crystal, space group, case, functional, remark, γ_surf [J/m^2]
Na2Li2IrO4, C2/m, "(001) surface, 12.0 Å film", MACE-MPA-0 (machine-learned potential), -, 0.35
LaRh6In5, "Cmmm, no. 65", "(010) surface plane, 13.6 Å film", r2SCAN meta-GGA, -, 1.35
AuSn2Sb, "R-3m, no. 166", "(10-10) surface plane, 3.6 Å film", DFT (PBEsol), -, 0.58
InAsF6, "R-3, no. 148", "(11-20) surface plane, 3.8 Å film", r²SCAN+SOC, doubtful: it includes the strain energy of another functional's geometry, 0.11
Zn3SSeTe, Imm2, "(100) surface, 4.0 Å film", MACE-MPA-0 (machine-learned potential), -, 0.19
BeO, "F-43m, no. 216", "(110) surface plane, 13.4 Å film", DFT (PBEsol), -, 1.63
YAgSe2, P212121, "(001) surface, 6.8 Å film", HSE06 hybrid DFT, -, 0.39
MgCN2, "I-42d, no. 122", "(110) surface plane, 15.8 Å film", DFT (PBEsol), "doubtful: the cells may differ in a second way, such as a distortion that only some of them made, so their differences needn't come from the stated change", 0.28
LaZnRhGe2, "I-4m2, no. 119", "(100) surface plane, 4.2 Å film", PET-OMat-S (machine-learned potential), -, 1.01
Au2SnSb, "R3m, no. 160", "(11-20) surface plane, 6.2 Å film", MS-B86bl, doubtful: it includes the strain energy of another functional's geometry, 0.48
ZrTi6Ge4, R-3m, "(0001) surface, 14.0 Å film", r²SCAN+SOC, doubtful: it includes the strain energy of another functional's geometry, 1.83
TiPd2, "I4/mmm, no. 139", "(001) surface plane, 12.9 Å film", BEEF-vdW, doubtful: it includes the strain energy of another functional's geometry, 1.52